Mg2Zn4S3Te3 [Cm]; r2SCAN+rVV10+SOC (remark: doubtful: it includes the strain energy of another functional's geometry); energy of mixing ΔE_mix (reference states: Mg2STe and Zn2STe, both in space group P3m1) 8.937 meV atom⁻¹